{"compound": "RuCuAl", "space_group": "F-43m", "method": "PET-OMat-S (machine-learned potential)", "Voigt–Reuss–Hill shear modulus [GPa]": 10.28, "Hill Young's modulus EH [GPa]": 30.16, "c11 [GPa]": 157.6, "c12 [GPa]": 144.8, "c44 [GPa]": 14.15, "Poisson's ratio νH in the Hill approximation": 0.466}
{"compound": "WReS4", "system": "isolated sheet", "method": "DFT (LDA)", "density of states N(E) averaged over approximately EF ± 0.2 eV [states/eV per atom]": 0.455}